Calculated properties

* single V atom on freestanding h-BN monolayer with a 21.8° tilt grain boundary of pentagon-heptagon (5-7) pairs containing B-B bonds, landing site for approach from below: r2SCAN+rVV10 Bader charge of V 0.43 e, Hirshfeld moment of V 4.08 μB, net spin moment 5 μB, shortest V-N distance 2.29 Å, shortest V-B distance 2.35 Å
* substitutional V on the Ti site in amorphous TiN, average over sites: DFT (r2SCAN) (remark: a learned potential made the glass) Bader charge of V 1.40 e, Bader volume of V 10.2 Å³, magnetic moment of V 0.8 μB, distance from V to its nearest atom 1.95 Å
* Ta in Im-3m, V replacing Ta at the peak of the γ-surface path for a 1/2[1-11] displacement on (110): DFT (r2SCAN) Bader charge of V (on the site nearest the fault plane) 0.32 e, distance from V to its nearest atom (on the site nearest the fault plane) 2.752 Å, Bader charge of V (far from the fault) 0.41 e, distance from V to its nearest atom (far from the fault) 2.824 Å, relaxation volume (far from the fault) -3.3 Å³
* SiC in P63mc, V substituting for Si at the (0001) single Shockley-type stacking fault, (4,2) in Zhdanov notation,, 6H polytype, Zhdanov stacking sequence running towards the silicon face, in the +1 charge state: DFT (r2SCAN) Bader charge of V (on the site nearest the fault plane) 1.70 e, distance from V to its nearest atom (on the site nearest the fault plane) 1.919 Å, Bader charge of V (far from the fault) 1.72 e, distance from V to its nearest atom (far from the fault) 1.921 Å
* single V adatom on substrate-free graphene with a Stone-Wales defect, at its landing site: r2SCAN+rVV10 Bader charge of V 1.05 e, Hirshfeld moment of V 2.75 μB, net spin moment 3 μB, shortest V-C distance 2.02 Å
* lone V adatom on a suspended 1H-MoS2 sheet, one layer thick, with a 21.8° tilt boundary of pentagons and heptagons with Mo-Mo bonds, at its landing site: r2SCAN+rVV10 Bader charge of V 1.07 e, Hirshfeld moment of V 1.92 μB, net spin moment 1 μB, shortest V-S distance 2.27 Å, shortest V-Mo distance 2.53 Å
* Au in Fm-3m, V replacing Au at the coherent twin interface with (111) twin plane: DFT (r2SCAN) (remark: an electronic state is unsure) Bader charge of V (on the site nearest the fault plane) 1.26 e, distance from V to its nearest atom (on the site nearest the fault plane) 2.876 Å, Bader charge of V (far from the fault) 1.26 e, distance from V to its nearest atom (far from the fault) 2.876 Å, relaxation volume (far from the fault) -1.8 Å³